{"formula": "cubic Y2O3", "sg": "Ia-3", "case": "F on O's site next to interstitial H, charge -1, spin 1/2, about C1 symmetry, nucleus: Y with 5 O at 2.20 to 2.34 Å and 1 F at 2.35 Å, with the most spin", "xc": "r²SCAN on HSE06 geometries", "net spin on the atom (in its Voronoi cell) [electrons]": 0.202}
{"formula": "H_i in the interfacial region of SiO2 on Si(001)", "case": "depth 0.5 Å in Si (interface 1), bonded to 1 O in charge state +1 and to 1 Si in charge state -1", "xc": "HSE06", "remark": "one site in one model; this method missed its lab check", "isotropic Si-29 hyperfine coupling of the atom with the most spin (charge state 0) [MHz]": -243.3}
{"formula": "NbAl3", "sg": "I4/mmm", "case": "D022 structure, in tension along [111], other stresses relaxed", "xc": "r²SCAN", "remark": "past the first instability in r2SCAN", "lowest phonon frequency (over a small supercell's wavevectors without the translations, negative if imaginary, at 15% tensile strain) [THz]": -1.14}
{"formula": "AuSn", "sg": "P63/mmc", "case": "NiAs-type crystal, [-12-10] shear loading on (10-10), cell otherwise free to relax", "xc": "r²SCAN", "remark": "this method missed its lab check; in r2SCAN an instability sets in before the peak", "ideal shear strength (first peak of the true stress) [GPa]": 3.24, "ratio of the ideal strength to the shear modulus": 0.200}
{"formula": "parallel bilayer MoSi2N4, stacking halfway between AbBcBbA BcCaCcB and AbBcBbA CaAbAaC (sites lettered from the bottom, anions in capitals)", "case": "P = 8 GPa along the layer normal, ABC notation starting at the bottom, uppercase for anion sites", "xc": "HSE06-D3(BJ) on r²SCAN+rVV10 geometries", "remark": "not checked against measurements; sensitive to the layer spacing, which this method didn't relax", "energy (enthalpy) relative to AbBcBbA BcCaCcB stacking [meV per unit cell]": 45.40}
{"formula": "amorphous phase of In-Ga-Zn-O with 1:2:1 cation stoichiometry", "case": "O atom (bonded to 2 In and 2 Ga; 3.36 Å from the defect) at an O vacancy with one H 3.9 Å away (charge -1; as H on metal; the missing O was bonded to 1 In and 2 Ga; the metals nearest to the vacant site are In at 1.4 Å, Ga at 1.7 Å, Zn at 2.2 Å, Ga at 2.8 Å and Zn at 3.6 Å)", "xc": "r²SCAN", "remark": "such values missed their lab check; a learned potential made the glass; metals trap two of the electrons, and in HSE06 such forms are almost never as stable as charge +1", "quadrupole coupling C_Q of ¹⁷O [MHz]": 2.24, "field-gradient asymmetry η": 0.27}
{"formula": "2H-tungsten(IV) selenide", "sg": "P63/mmc", "case": "phosphorus on the selenium site (P_{Se}), 2H polytype, at the measured lattice, charge -1, C3v symmetry, local vibrational mode: the 2nd highest of 2, 2-fold degenerate", "xc": "RPBE", "harmonic wavenumber [cm-1]": 330}
{"formula": "ZrSiO4", "sg": "I41/amd", "case": "B on Zr's site, with the pure elements as reservoirs", "xc": "r²SCAN with HSE06 band edges", "remark": "not checked against measurements", "formation energy with Fermi level in mid gap [eV]": 8.42, "most stable charge with Fermi level in mid gap [e]": -1}
{"formula": "amorphous phase of In-Ga-Zn-O with 2:3:1 cation stoichiometry", "case": "O atom (neighbours Ga at 1.83 Å (which has 4 O), Ga at 1.86 Å (4 O), Ga at 1.92 Å (5 O)), melt-quench model no. 8, without defects, 1 eV smearing, energy calibration from the experimental ZnO peak position", "xc": "r²SCAN with a full core hole", "remark": "not checked against measurements; a learned potential made the glass", "peak cross-section of the O K-edge absorption (1st of 2 peaks) [Mb]": 1.24, "peak cross-section of the O K-edge absorption (2nd of 2 peaks) [Mb]": 0.51}
{"formula": "amorphous Ga-Zn oxide (Ga:Zn = 1:2)", "case": "O atom (bonded to 4 Zn; 2.80 Å from the defect) at an O vacancy holding one H (charge +1; as H on metal; the missing O was bonded to 1 Ga and 3 Zn; nearest metals Ga at 1.9 Å, Zn at 2.0 Å, Zn at 2.5 Å, Zn at 2.6 Å and Zn at 3.5 Å)", "xc": "r²SCAN", "remark": "not checked against measurements; a learned potential made the glass; without the cell's charged background, about 0.2 eV higher per unit of positive charge; with the core hole its sign may differ", "initial-state O 1s binding-energy shift (relative to its element's mean in the defect-free film) [eV]": 0.01, "initial-state O 1s binding-energy shift (relative to the same atom without the defect) [eV]": 0.07}
{"formula": "gaseous GaCp3", "case": "name: tris(cyclopentadienyl)gallium", "xc": "binary-encounter-Bethe (BEB) theory on G0W0 levels//ωB97X-D3(BJ)", "remark": "not checked against measurements", "electron energy at the peak of the ionization cross section [eV]": 70}
{"formula": "lone In ad-atom directly on AlN(10-10), with no layer in between", "xc": "r²SCAN+rVV10", "distance to the nearest N atom (at the easiest hop's saddle) [Å]": 2.28, "height above the clean surface's outermost atom (at the easiest hop's saddle) [Å]": 2.15, "Bader charge (at the easiest hop's saddle) [e]": 0.30, "magnitude of its Hirshfeld spin moment (at the easiest hop's saddle) [μB]": 0.34}
{"formula": "monoclinic gallia", "case": "lead on the gallium site (Pb_{Ga}), 6-fold O-coordinated Ga site, mean distance 2.00 Å, total magnetic moment 0 μB for q = +1 and 1 μB for q = 0", "xc": "HISS", "remark": "one charge is never the lowest (negative U); such values missed their lab check", "relaxation energy (charge +1, from the geometry of charge 0) [eV]": 1.44, "Huang Rhys factor (charge +1, from the geometry of charge 0)": 31, "effective phonon energy (charge +1, along the +1/0 configuration coordinate) [meV]": 42, "effective phonon energy (charge 0, along the +1/0 configuration coordinate) [meV]": 37}
{"formula": "wurtzite GaN", "sg": "P63mc", "case": "Pt on Ga's site, charge +1, spin 1, about Cs symmetry, nucleus: Pt with 4 N at 1.99 to 2.11 Å, part of the defect and with the most spin", "xc": "r²SCAN on HSE06 geometries", "remark": "transition-metal guests' couplings missed their lab check; the ground state is unsure; much of the isotropic part may be the PAW potential's error; the orbital term is left out, and may be large; in a test radical the isotropic part was over 25% off the all-electron value", "isotropic ¹⁹⁵Pt hyperfine coupling a [MHz]": -721}
{"formula": "Si(111) with one Cl bonded to every outermost Si atom", "case": "etch step F(g) → F (on the site's own Si), with none of the surface's bonds parted (the first reaction of F• near the Si-Si back bond of (*Si)3SiCl), surface unit cell of 1.15 nm²", "xc": "r²SCAN+rVV10", "remark": "not checked against measurements; the gas has taken charge in one state, which semilocal DFT tends to put too low", "adsorption energy before reaction (negative if bound) [eV]": -0.50}
{"formula": "initially adsorbate-free p(2×2) buckled-dimer Si0.5Ge0.5(100), bearing 3.3 adsorbed Cl atoms per nm²", "case": "surface unit cell of 1.23 nm²", "xc": "HSE06//r²SCAN+rVV10", "remark": "one random arrangement of the alloy; r2SCAN+rVV10 missed its lab check on level shifts", "highest occupied level of the slab's upper half (relative to vacuum) [eV]": -6.02, "lowest unoccupied level of the slab's upper half (relative to vacuum) [eV]": -5.12}
{"formula": "amorphous InZnO_x (In/Zn = 1/3)", "case": "O atom (bonded to 2 In and 2 Zn at 2.10 to 2.20 Å), pristine, quenched model 5", "xc": "r²SCAN", "remark": "such values missed their lab check; a learned potential made the glass", "quadrupole coupling C_Q of ¹⁷O [MHz]": 3.28, "field-gradient asymmetry η": 0.71}
{"formula": "diffusion of the Ti self-interstitial along the Σ3 (111)[1-10] symmetric tilt grain boundary in rock-salt TiN", "xc": "PBEsol", "remark": "not checked against measurements", "migration barrier (along [1-10]) [eV]": 1.08, "migration barrier (along [11-2]) [eV]": 1.08, "migration barrier in the easiest direction minus the bulk's [eV]": 0.99, "migration barrier in the easiest direction minus the bulk's, plus the segregation energy [eV]": -0.65}
{"formula": "CCHCHCC adsorbed on Rh(211) precovered with 16.9 O per nm²", "case": "1.07 nm² cell", "xc": "RPBE//rev-vdW-DF2", "remark": "the same calculation in rev-vdW-DF2 missed its lab check on clean surfaces; the surface itself rearranges; the layer rearranges into a higher form than its reference, and a lower one may exist; the layer has a lower arrangement that the search missed; may include a further rebuilding of the surface; the layer is metastable", "formation energy (against CH4(g) and H2(g)) [eV]": 9.66, "change in adsorption energy from the clean surface (positive if weaker) [eV]": 2.83}
{"formula": "amorphous Ga-Zn oxide (Ga:Zn = 2:1)", "case": "O atom (neighbours Ga at 1.81 Å (which has 4 O), Ga at 1.86 Å (4 O), Zn at 1.91 Å (4 O)), defect-free, quenched sample 7, 1 eV broadening, energy scale calibrated to ZnO's measured peak", "xc": "LAK with a full core hole on r²SCAN geometries", "remark": "such values missed their lab check; a learned potential made the glass", "onset of the O K-edge absorption (where the cross-section reaches 0.25 Mb) [eV]": 533.13, "centroid of the O K-edge absorption (over 528 to 548 eV) [eV]": 538.58, "peak energy of the O K-edge absorption (1st of 2 peaks) [eV]": 536.0, "peak energy of the O K-edge absorption (2nd of 2 peaks) [eV]": 539.7}
{"formula": "rutile-phase TiO2", "case": "(101) film coherently strained to SnO2, space group P1", "xc": "r²SCAN+rVV10", "remark": "not checked against measurements", "share of O in the valence band edge": 0.95, "share of Ti in the valence band edge": 0.05, "share of Ti in the conduction band edge": 0.95, "share of O in the conduction band edge": 0.05}
{"formula": "H solute at the Al Σ5(310)[001] STGB (fcc)", "case": "solute in interstitial positions, 0.99 per nm² of boundary area", "xc": "PBEsol + Landauer transport", "remark": "the same calculation in r2SCAN missed its lab check on pure metals' clean boundaries; may not be converged", "specific resistance added to the clean boundary's [fΩ m²]": 0.007, "specific resistance [fΩ m²]": 0.325, "mean electron reflection probability [%]": 33.0, "Landauer conductance per area [×10¹⁵ S/m²]": 1.016}
{"formula": "W on the Hf sublattice at the 180° domain boundary on (100) in polar orthorhombic HfO2 (Pca2_1, No. 29)", "case": "tetragonal pattern reversed, polar layers in register, charge +2, defect at (0, 0, 0) in the non-polar parent cell, one defect per 51 Å² of wall, wall moving with O crossing the cation plane", "xc": "r²SCAN+rVV10", "remark": "not checked against measurements", "barrier for the same area of wall without the defect [eV]": 0.097}
{"formula": "reaction Si2H6* → 2 SiH3* on Si-terminated PtSi(011) (axes b < a < c) precovered with 3.8 CH2CHCH2 per nm²", "case": "1.58 nm² surface supercell", "xc": "optB88-vdW//rev-vdW-DF2", "remark": "not checked against measurements", "reaction energy (each species adsorbed separately) [eV]": -0.99}
{"formula": "one Nb atom on free-standing monolayer h-BN with a 21.8° tilt boundary of pentagons and heptagons, with N-N bonds", "xc": "RPBE on r²SCAN+rVV10 geometries", "remark": "the same calculation in r2SCAN+rVV10 missed its lab check; the highest hop lies on one face, not in the crossing", "energy relative to the free atom (at the transition state for passing through) [eV]": 0.42, "energy relative to an adatom on the pristine sheet (at the transition state for passing through) [eV]": 0.88}
{"formula": "bare hexagonal La2O3(0001) surface", "case": "Cl atom (in ClH2Si; bonded to Si, and to La of the surface) of reacted SiH2Cl2 (split into ClH2Si (on La and O) and Cl (on La)), θ = 0.83 nm⁻²", "xc": "HSE06 ΔSCF on r²SCAN+rVV10 geometries", "remark": "not checked against measurements; other products may be lower; a little less sure, as it converged slowly", "core-level Cl 2p3/2 binding-energy shift (relative to Cl bonded to Si in gaseous SiH2Cl2) [eV]": -2.05}
{"formula": "vapor-phase ligand metathesis of WBr5 with BCl3 giving WBr4Cl and BBrCl2", "xc": "CCSD(T)//ωB97X-D3(BJ)", "remark": "not checked against measurements; strong spin-orbit coupling is left out", "reaction enthalpy at 298 K [kJ/mol]": 13.0}
{"formula": "oxygen vacancy with an added fluorine atom near the interface of amorphous Al2O3 deposited on β-Ga2O3(-201)", "case": "site 3.3 Å deep in the β-Ga2O3 layer from interface 1", "xc": "HISS", "remark": "one site in one model; not checked against measurements", "passivation reaction energy (negative if exothermic) exchanging atoms with F2 molecules (Fermi level at mid-gap of β-Ga2O3) [eV]": -4.64, "passivation reaction energy (negative if exothermic) from HF, releasing 1/2 H2 (Fermi level at mid-gap of β-Ga2O3) [eV]": -1.60}
{"formula": "amorphous InZnO_x (In/Zn = 2/1)", "case": "H atom (neighbours Zn at 1.74 Å (which has 4 O), In at 1.95 Å (3 O); nearest O at 2.47 and 2.54 Å) at an O vacancy with one H 3.3 Å away (charge -1; as H on metal; the missing O was bonded to 3 In and 1 Zn; the metals nearest to the vacant site are In at 1.8 Å, In at 1.9 Å, In at 2.0 Å, In at 3.4 Å and In at 3.5 Å)", "xc": "r²SCAN", "remark": "such values missed their lab check, which had only other elements; a learned potential made the glass; metals trap two of the electrons, and in HSE06 such forms are almost never as stable as charge +1", "quadrupole coupling C_Q of ²H [MHz]": 0.037, "field-gradient asymmetry η": 0.89}
{"formula": "Ge(111), with one F on each top Ge atom", "case": "etch step (*Ge)2GeF2 + HCl(g) → (*Ge)GeClF2 + *GeH (HCl breaking the Ge-Ge back bond; once the site has reacted with 1 F2), 1.25 nm² cell", "xc": "r²SCAN+rVV10", "remark": "an adsorbed atom starts beneath the surface; other bonds change too", "zero-point correction to the activation barrier (from the adsorbed state) [eV]": -0.04, "zero-point correction to the transition-state energy (relative to the separated reactants) [eV]": 0.00, "zero-point correction to the reaction energy (from the separated reactants to the product) [eV]": 0.06}
{"formula": "the reactant complex of the gas-phase protolysis Al(NH2)F2 + NH3 → Al(NH2)2F + HF", "case": "singlet", "xc": "ωB97X-D3(BJ)", "Al-F distance (bond that the reaction breaks) [Å]": 1.68, "Al-F Mayer bond order (bond that the reaction breaks)": 1.04, "H-N distance (bond that the reaction breaks) [Å]": 1.02, "H-N Mayer bond order (bond that the reaction breaks)": 0.96, "Al-N distance (bond that the reaction forms) [Å]": 2.02, "Al-N Mayer bond order (bond that the reaction forms)": 0.56}
{"formula": "ZnF2(110)", "case": "ligand transfer F* + Sn(acac)2 → acac* + SnF(acac), which hands acac to a top Zn atom (originally bonded to 5 F), 1.65 nm² cell", "xc": "rev-vdW-DF2//r²SCAN+rVV10", "remark": "not checked against measurements", "adsorption energy before reaction (negative if bound) [eV]": -1.87, "reaction energy (from the separated reactants to the separated products) [eV]": -0.57}